DFT results

## InGaZnO4 in a low-density amorphous state at 5.24 g/cm³, In atom (neighbours O at 2.11, 2.11, 2.17, 2.19 and 2.34 Å; H at 2.38 Å; nearest metal Ga at 2.84 Å; 2.38 Å from the defect) at interstitial H (charge 0; as H on metal; nearest metals Zn at 1.8 Å, In at 2.4 Å, Zn at 2.6 Å, In at 2.7 Å and Zn at 2.8 Å)
LAK on r2SCAN geometries results
remark: a learned potential made the glass; the structure isn't a minimum in HSE06; the isotropic part lacks core polarization; this form is never the stable one in HSE06
isotropic part of the ¹¹⁵In hyperfine tensor: -33.4 MHz
¹¹⁵In HFCC (smallest-magnitude principal component): -16.8 MHz
¹¹⁵In hyperfine interaction along the principal axis of second-strongest coupling: -41.2 MHz
strongest principal hyperfine coupling to the indium-115 nucleus: -42.2 MHz